Simulation summary

[GGA-PBE] NiHfGe [#216]: E_form = -0.75 eV/atom
[PET-OMAD-S (machine-learned potential)] gamma-AlTi: atomic volume = 15.8 Å^3/atom